Calculated properties

Task: estimate the DFT-r2SCAN result for AuScS$_{2}$ (C2/c).
Answer: E$_{f}$ -1.37 eV atom⁻¹

Q: What does DFT-r2SCAN give for CaZrCo$_{4}$P$_{4}$ (P4/mmm)?
A: The density of states at the Fermi energy is 0.31 per eV per atom.